First-principles data

Within rev-vdW-DF2, an ordered monolayer of the silanetriol C12H12O3Si (O-H* + R-Si(OH)3 → O-Si(OH)2R* + H2O, R = biphenyl-4-yl) on 4H-SiC(0001) surface with 1 ML OH (one per outermost Si atom) (grafting density 4.88 molecules/nm², 2 per simulation cell) (remark: this kind of calculation missed its lab check; on the hexagonally stacked one of this polytype's two terraces; such changes were mostly too negative; the silanes aren't cross-linked; the uncoated slab has two close forms, which differ in work function; a packing that reacted further is lower, so the layer may not last) is found to have a work function shift relative to the uncoated surface, from the vacuum potential step in the absence of band bending of -0.59 eV.
Within HSE06 on r2SCAN geometries, an O atom (bonded to 2 Ga and 1 Zn; 3.15 Å from the defect) at interstitial H (charge -1; as a hydroxyl; nearest metals Zn at 2.3 Å, Zn at 2.7 Å, Zn at 2.7 Å, Ga at 2.8 Å and In at 2.8 Å) in amorphous In-Ga-Zn oxide (In:Ga:Zn = 1:1:4) (remark: such values missed their lab check; a learned potential made the glass; metals trap two of the electrons, and in HSE06 such forms are almost never as stable as charge +1; includes a lasting rearrangement of the glass) is found to have a ¹⁷O C_Q of 4.61 MHz.